Calculated properties

When single Ag atom on unsupported 1H-phase MoS2 monolayer with one Mo atom removed is calculated with r2SCAN+rVV10 (remark: not checked against measurements; leaving the opening costs more), the barrier to pass through the sheet from where it lands is 0.03 eV. When an isolated pair of neutral B and Ir atoms (lowest electronic state found, head-on collision, by centre-of-mass energy) is calculated with scalar-relativistic ωB97M-V (remark: not checked against measurements), the distance of closest approach (at 1000 eV) is 0.4207 Å and the distance of closest approach (at 3000 eV) is 0.2755 Å. When an isolated system of one neutral copper atom and one neutral yttrium atom (unrestricted formalism, lowest electronic state obtained) is calculated with scalar-relativistic r2SCAN, the expectation value of S² (0.25 Å apart) is 0.00, the expectation value of S² (0.3 Å apart) is 0.00, the expectation value of S² (0.35 Å apart) is 0.00, the expectation value of S² (0.4 Å apart) is 0.00, the expectation value of S² (0.45 Å apart) is 0.00 and the expectation value of S² (0.5 Å apart) is 0.00. When oxygen interstitial impurity at the Σ75 asymmetric boundary in bcc tungsten ((3 -4 0)/(2 -11 10), 52.2° misorientation) (site ranked 61 of 117 by stability with a machine-learned interatomic potential (1 = most stable), 0.66 solute atoms/nm²) is calculated with r2SCAN + Landauer transport (remark: this method missed its lab check on pure metals' clean boundaries), the specific resistance added to the clean boundary's is -0.005 fΩ m², the specific resistance is 1.62 fΩ m², the mean electron reflection probability (incident from the (3 -4 0) grain) is 56.7 %, the mean electron reflection probability (incident from the (2 -11 10) grain) is 57.1 % and the Landauer conductance per area is 0.3513 ×10¹⁵ S/m². We ran optB88-vdW//rev-vdW-DF2 on NCHO(ads) → NCO(ads) + H(ads) on the Cu(111) surface (remark: not checked against measurements) and found that its reaction energy (each species adsorbed separately) is -0.42 eV. We ran B3LYP-D4/C-PCM with no outer waters on aqueous [Ga(C4H4O6)(H2O)4]⁺ (octahedral, singlet, ligand bound by 1 alcohol O and 1 carboxyl O, protonated at alcohol O and carboxyl O; ligand, in any protonation state: L-tartrate) and found that its highest harmonic wavenumber is 3802 cm-1. When an F atom (bonded to Mo; 4.3 Å above the adsorbate-free surface's top heavy atom; one of 2 alike) of intact adsorbed MoF6 on bare NiSi(010), in the setting Pnma, whose b is the shortest axis (coverage 0.89 per nm²) is calculated with PBEsol ΔSCF on r2SCAN+rVV10 geometries (remark: its lab check passed, but had no case like this; the thin slab distorts; the surface is metastable, as it has a lower form; partly dissociated, with a bond stretched by over 18%; at best metastable, as a reacted form is lower; a charge-transfer final state, so the main line may lie higher), the core-level F 1s binding energy (from the Fermi level, calibrated to one measured line) is 684.10 eV. When interstitial N in Mo (Im-3m) (108-site supercell) is calculated with DFT (r2SCAN), the highest principal value of the elastic dipole tensor is 27.5 eV. When polar orthorhombic (Pca21) Hf0.5Zr0.5O2 with Ce on 6.25% of the cation sites (unstressed, one Hf15Zr15Ce2O64 SQS, uniform polarization inversion, SA-type oxygen displacement across the cation planes, Pbcm structure on the path) is calculated with r2SCAN+rVV10 (remark: not checked against measurements), the switching barrier is 145.6 meV per formula unit, the energy of the reversed state relative to the start, with the dopants left in place is 0.0 meV per formula unit and the spontaneous polarization (half the charge switched along c) is 68.4 μC/cm². We ran hybrid DFT (HSE06) on Fe_i in zinc-blende Si0.5Ge0.5 (an ordered alloy, charge 0, spin 1, about Td symmetry, nucleus: Si with 4 Ge at 2.40 to 2.42 Å and 1 Fe at 2.42 Å, 2.42 Å from the atom with the most spin, mean of 4 alike) and found that its net spin on the atom (in its Voronoi cell) is 0.001 electrons, its net s spin on the atom (in its PAW sphere) is -0.001 electrons, its net p spin on the atom (in its PAW sphere) is 0.009 electrons and its net d spin on the atom (in its PAW sphere) is -0.006 electrons. When a Zn atom (bonded to 4 O at 1.89 to 2.22 Å) in low-density amorphous InGaZnO4 (5.24 g/cm³) (pristine, quenched model 3) is calculated with DFT (r2SCAN) (remark: such values missed their lab check; a learned potential made the glass), the quadrupole coupling C_Q of ⁶⁷Zn is 36.7 MHz and the field-gradient asymmetry η is 0.25. When substitutional Co on the Ti site at the maximum of the generalized stacking fault energy (GSFE) curve for 1/2[1-10] slip on the (110) plane in TiN (Fm-3m) is calculated with DFT (r2SCAN) (remark: not checked against measurements), the segregation energy (on the site nearest the fault plane, negative if bound) is -0.483 eV. We ran scalar-relativistic r2SCAN on an isolated pair of neutral Ti and Te atoms (lowest electronic state found, spin-unrestricted) and found that its net number of unpaired spins (0.7 Å apart) is 0.00, its net number of unpaired spins (0.8 Å apart) is 0.00, its net number of unpaired spins (0.9 Å apart) is 0.00, its net number of unpaired spins (1 Å apart) is 0.00, its net number of unpaired spins (1.1 Å apart) is 4 and its net number of unpaired spins (1.2 Å apart) is 4. We ran r2SCAN+rVV10 on a neutral Sb atom on P's site in H-capped InP(001)-2×2 (one hydrogen bonded to each dimer, in-plane cell area 1.39 nm²) and found that its mean length of the Sb atom's bonds to the host (in the top atomic layer (a covered site)) is 2.75 Å, its mean length of the Sb atom's bonds to the host (in the top atomic layer (a threefold site next to one anion)) is 2.75 Å, its mean length of the Sb atom's bonds to the host (in the third atomic layer) is 2.80 Å, its mean length of the Sb atom's bonds to the host (in the fifth atomic layer) is 2.75 Å, its mean length of the Sb atom's bonds to the host (in the seventh atomic layer) is 2.76 Å and its mean length of the Sb atom's bonds to the host (in the ninth atomic layer) is 2.75 Å. We ran LAK on r2SCAN geometries on an O atom (of a hydroxyl; neighbours Zn at 1.96 Å (which has 4 O), In at 2.20 Å (4 O), In at 2.23 Å (6 O); H at 0.992 Å; 0.99 Å from the defect) at interstitial H (charge -1; as a hydroxyl; nearest metals Zn at 2.5 Å, Ga at 2.6 Å, In at 2.8 Å, In at 2.9 Å and In at 3.0 Å) in amorphous indium gallium zinc oxide with an atomic ratio of In:Ga:Zn = 2:3:1 (remark: such values missed their lab check; a learned potential made the glass; metals trap two of the electrons, and in HSE06 such forms are almost never as stable as charge +1; includes a lasting rearrangement of the glass) and found that its quadrupole coupling C_Q of ¹⁷O is -4.97 MHz and its field-gradient asymmetry η is 0.11. When a nearest-neighbor Sn_Hf–V_O pair in monoclinic HfO2 (charge +2, on the O site with 3 Hf at 2.04 to 2.14 Å, atom: O with 3 Hf at 2.08 to 2.41 Å and 1 Sn at 2.13 Å, 2.1 Å from the defect) is calculated with PBEsol ΔSCF on r2SCAN geometries (remark: such values missed their lab check), the core-level O 1s binding-energy shift (relative to the same site in the perfect crystal) is 0.82 eV and the core-level O 1s binding-energy shift (relative to the mean over O's sites in the perfect crystal) is 1.06 eV. When the dissociation of CH3Cl* into CH3* and Cl* on N-terminated ε-TaN(10-11) is calculated with rev-vdW-DF2, the C-Cl distance in the transition state (breaking bond) is 2.44 Å, the magnitude of the transition state's imaginary frequency (rigid slab) is 229 cm-1, the net Bader charge on the adsorbate in the transition state is -0.48 e and the zero-point correction to the forward barrier is -0.11 eV. When gaseous BF3(NCMe) (name: (acetonitrile)trifluoroboron) is calculated with ωB97M-V//ωB97X-D3(BJ), the F 2p share of the orbital emptied by vertical ionization is 81 %, the N 2p share of the orbital emptied by vertical ionization is 9 %, the C 2p share of the orbital emptied by vertical ionization is 7 % and the root-mean-square radius of the orbital emptied by vertical ionization is 1.9 Å. We ran DFT (r2SCAN) on an extra Na atom in borophosphosilicate glass with three B and two P to 14 Si (charge +1, Fermi level at mid-gap, mean over cells' lowest sites) (remark: not checked against measurements; the glass is a bond-switching model) and found that its solution energy (against bulk Na) is -2.38 eV and its solution energy (against a free Na atom) is -3.46 eV. When the bcc Mo(110) / Si-terminated fluorite CoSi2(111) junction (listed from the bottom up, matched at 12:7 surface cells, strained by up to 1.7%, each crystal's close-packed rows turned from the last one's by 24°) is calculated with RPBE (remark: the same calculation in r2SCAN missed its lab check; an idealized interface), the work of adhesion (between the lower Mo and the upper CoSi2) is 3.15 J/m². We ran PBEsol (partly with r2SCAN force constants) + T-matrix and Boltzmann transport on Cr_Si in 4H-SiC (P6_3mc) (4H structure, hexagonal Si lattice site, charge-neutral, spin moment 2 μ_B per defect, 1×10²⁰ defects per cm³) (remark: the same calculation in r2SCAN missed its lab check; leaves out scattering by the defect's spin or reorientation; from a small supercell, whose images affect the defect strongly) and found that its mean phonon-defect scattering rate from the force-constant change alone (2 THz) is 0.090 ns⁻¹, its mean phonon-defect scattering rate from the force-constant change alone (3 THz) is 0.46 ns⁻¹, its mean phonon-defect scattering rate from the force-constant change alone (4 THz) is 1.5 ns⁻¹, its mean phonon-defect scattering rate from the force-constant change alone (6 THz) is 9.3 ns⁻¹, its mean phonon-defect scattering rate from the force-constant change alone (8 THz) is 64 ns⁻¹ and its mean phonon-defect scattering rate from the force-constant change alone (12 THz) is 42 ns⁻¹. When the gas-phase dissociative ionization e⁻ + InPhCl2 → InCl2 + Ph⁺ + 2 e⁻ is calculated with ωB97M-V//ωB97X-D3(BJ) (remark: not checked against measurements), the thermochemical threshold energy at 0 K is 11.22 eV. When gaseous In(CH2SiMe3)Cl2 (name: dichloro(trimethylsilylmethyl)indium) is calculated with ωB97X-D3(BJ), the In-C distance (center to ligand) is 2.105 Å, the In-Cl distance (center to ligand) is 2.316 Å, the smallest C-In-Cl angle is 124 degrees, the largest C-In-Cl angle is 125 degrees and the Cl-In-Cl angle is 111 degrees. We ran DFT (r2SCAN) on an O atom (bonded to 2 In and 1 Ga; 2.64 Å from the defect) at an O vacancy holding two H (charge +2; as one H on metal and a hydroxyl; the missing O was bonded to 2 In and 1 Ga; nearest metals Ga at 1.8 Å, In at 2.2 Å, In at 2.4 Å, Ga at 3.4 Å and Zn at 3.5 Å) in amorphous indium gallium zinc oxide with an atomic ratio of In:Ga:Zn = 3:1:2 (remark: not checked against measurements; a learned potential made the glass; without the cell's charged background, about 0.2 eV higher per unit of positive charge; with the core hole its sign may differ) and found that its initial-state O 1s binding-energy shift (relative to its element's mean in the defect-free film) is -0.05 eV and its initial-state O 1s binding-energy shift (relative to the same atom without the defect) is 0.06 eV. We ran PBEsol at r2SCAN's lattice on a nearest-neighbor B_Si–Ge_Si pair in c-Si (C3v-symmetric defect, net charge -1) and found that its mean distance from B to 3 Si neighbours (for the defect's B, 64-site cell, one k-point) is 2.072 Å. When SnF2(NH2)⁻(g) → SnF(NH2)⁻(g) + F(g) is calculated with ωB97M-V//ωB97X-D3(BJ) (remark: not checked against measurements), the dissociation energy at 0 K is 5.60 eV. We ran PBEsol on rescaled r2SCAN geometries on a free-standing 0.65 nm diameter [0001] nanowire of NbSi2 (P6222) (15 atoms per repeat, as Nb5Si10, 300 K, current along the wire) (remark: not checked against measurements; partly reconstructed from the ideal cut) and found that its ballistic conductance is 2.87 G₀, its ballistic conductance per cross-sectional area is 0.673 ×10¹⁵ S/m², its ratio to the bulk's ballistic conductance per area is 1.91 and its ratio to the bulk's conductivity (at the same constant relaxation time) is 1.51. We ran PBEsol on r2SCAN geometries on the anti-phase boundary on the (110) plane in InAs (F-43m) (electron-doped to 2×10²⁰ free carriers/cm³, after lateral sliding from ideal registry) (remark: not checked against measurements) and found that its fault energy is 362 mJ/m². We ran rev-vdW-DF2 on r2SCAN+rVV10 geometries on the reaction Si-O + H2O → Si-OH + H-O of one molecule with one Si-O bond in amorphous SiO2 of low density (mean over 3 typical bonds) (remark: barely checked against measurements; the glass is a bond-switching model; probably about 0.2 eV too low, to judge by coupled cluster on molecules) and found that its transition-state energy (relative to the free gas and the empty glass) is 1.29 eV and its activation barrier (from the molecule's lowest state beside the bond) is 1.56 eV. We ran PBEsol (partly with r2SCAN force constants) + T-matrix and Boltzmann transport on N_O in periclase (MgO) (charge state -1, free-carrier scattering neglected) (remark: the same calculation in r2SCAN missed its lab check on dopants that give free carriers; the defect's scattering is probably a little low) and found that its threshold defect concentration (lowering the lattice thermal conductivity at 300 K by 10%) is 2e+20 cm⁻³. When hexagonal Cu3P is calculated with rev-vdW-DF2 (remark: not checked against measurements), the harmonic free energy of formation at 200 °C (from solid Cu and black phosphorus) is -0.053 eV/atom, the harmonic free energy of formation at 300 °C (from solid Cu and black phosphorus) is -0.061 eV/atom and the harmonic free energy of formation at 400 °C (from solid Cu and black phosphorus) is -0.069 eV/atom. We ran HSE06 on r2SCAN+rVV10 geometries on Hf0.5Zr0.5O2:Ge (6.25 cat%) in the monoclinic P21/c phase (epitaxially strained to the (001) plane of the polar phase at -2% biaxial strain, in its own lowest-energy orientation, single Hf15Zr15Ge2O64 SQS) (remark: not checked against measurements) and found that its calculated band gap (counting any defect levels) is 5.2 eV.